First-principles data

When HfNbSnC (space group P63mc) is calculated with r2SCAN, the avg. Im ε_inter for λ from 800 to 2500 nm is 30.

We ran r2SCAN on Y₂CaCSb (space group P4/mmm, no. 123) and found that its avg. Im ε_inter for λ from 800 to 2500 nm is 11.

When Sn₂Rh₂Ba (space group I4/mmm, no. 139) is calculated with r2SCAN, the avg. Im ε_inter for λ from 800 to 2500 nm is 25.

When Au₄Pd₃Sc₂ (space group C2/m, no. 12) is calculated with r2SCAN, the avg. Im ε_inter for λ from 800 to 2500 nm is 28.